the study of adsorption in HSE06 (starting from r²SCAN's structures) gives the Ba₇Nb₄MoO₂₀ (011̄1) surface [P3m1] an E_ads of CO (HSE06) of -0.51 eV.
the study of adsorption in HSE06 (starting from r²SCAN's structures) gives the BaAg₃F₆ (021) surface [Cmmm] an E_ads of CO (HSE06) of 0.01 eV.
the study of adsorption in HSE06 (starting from r²SCAN's structures) gives the Na₂NiP₂ (110) surface [Cmcm] an E_ads of CO (HSE06) of -0.19 eV.
the study of adsorption in HSE06 (starting from r²SCAN's structures) predicts that the (010) surface of Ag2HgSnTe3S [Cm] has an E_ads of CO (HSE06) of -0.07 eV.
the study of adsorption in HSE06 (starting from r²SCAN's structures) predicts that the Ag₂ZnSiTeS₃ (010) surface [Cm] has an E_ads of CO (HSE06) of -0.24 eV.
the study of adsorption in HSE06 (starting from r²SCAN+rVV10's structures) gives the W₇MoSe₁₆ (0001) surface [P6̄m2] (remark: on one of two sides that nearly tie) an E_ads of CO (HSE06) of 0.01 eV.
the study of adsorption in HSE06 (starting from r²SCAN+rVV10's structures) gives the SbPS₄ (001) surface [P1̄] an E_ads of CO (HSE06) of -0.02 eV.
the study of adsorption in HSE06 (starting from r²SCAN+rVV10's structures) gives the (10-1) surface of RbSb2Se4 [P-1] an E_ads of CO (HSE06) of -0.11 eV.
the study of adsorption in HSE06 (starting from r²SCAN+rVV10's structures) gives the (001) surface of ZrGeTe3 [Pnma] an E_ads of CO (HSE06) of 0.10 eV.
the study of adsorption in HSE06 (starting from r²SCAN+rVV10's structures) predicts that the NaGaTe₂ (110) surface [I4/mcm] has an E_ads of CO (HSE06) of -0.15 eV.
the study of adsorption in HSE06 (starting from r²SCAN+rVV10's structures) predicts that the YInTe₃ (201̄) surface [C2/m] (slab: large) has an E_ads of CO (HSE06) of -0.04 eV.
the study of adsorption in HSE06 (starting from r²SCAN's structures) gives the (001) surface of HfPt2Zn [Pmmn] an E_ads of CO (HSE06) of -0.955 eV.
the study of adsorption in HSE06 (starting from r²SCAN's structures) gives the (0001) surface of Sc4Zr3O12 [R-3] an E_ads of CO (HSE06) of -0.23 eV, an E_ads of H₂O (HSE06) of -0.62 eV and a CO adsorption energy minus H₂O adsorption energy with the HSE06 hybrid functional of 0.39 eV.
the study of adsorption in HSE06 (starting from r²SCAN's structures) gives the Sc₂Pt (001) surface [Pnma] an E_ads of CO (HSE06) of -2.82 eV.
the study of adsorption in HSE06 (starting from r²SCAN+rVV10's structures) gives the (001) surface of AuSn5Se4 [I4/mmm] an E_ads of CO (HSE06) of -0.01 eV.
the study of adsorption in HSE06 (starting from r²SCAN's structures) gives the Cu₂InAlTe₄ (100) surface [I4̄] an E_ads of CO (HSE06) of -0.45 eV.
the study of adsorption in HSE06 (starting from r²SCAN+rVV10's structures) predicts that the NaCu₅Br₁₂ (1̄11) surface [P1̄] has an E_ads of CO (HSE06) of -0.06 eV.
the study of adsorption in HSE06 (starting from r²SCAN's structures) gives the Ba₂ScPaO₆ (210) surface [Fm3̄m] (slab: large) an E_ads of CO (HSE06) of -1.01 eV.
the study of adsorption in HSE06 (starting from r²SCAN's structures) gives the Rh₂Pd₁₃ (0001) surface [P3̄m1] (remark: on one of two sides that nearly tie) an E_ads of CO (HSE06) of -2.039 eV.
the study of adsorption in HSE06 (starting from r²SCAN's structures) predicts that the (010) surface of Zn2SnGeN4 [Pmn21] has an E_ads of CO (HSE06) of -0.31 eV.
the study of adsorption in HSE06 (starting from r²SCAN+rVV10's structures) predicts that the (102) surface of Zn3BeTe4 [I-42m] (slab: large) has an E_ads of CO (HSE06) of -0.67 eV.
the study of adsorption in HSE06 (starting from r²SCAN's structures) predicts that the CsIn₃O₅ (101) surface [Pnma] has an E_ads of CO (HSE06) of -0.19 eV.
the study of adsorption in HSE06 (starting from r²SCAN+rVV10's structures) gives the Zr₃PtC (011) surface [Cmcm] an E_ads of CO (HSE06) of -2.87 eV.
the study of adsorption in HSE06 (starting from r²SCAN's structures) gives the Zr₂Ir₃Si₅ (101) surface [Ibam] an E_ads of CO (HSE06) of -1.713 eV.